First-principles data

- Nb3N (R-3c): HISS calculated band-gap energy 0.0 eV
- tetragonal Nb2MoRu4Ag (No. 123): PBEsol calculated band-gap energy 0.0 eV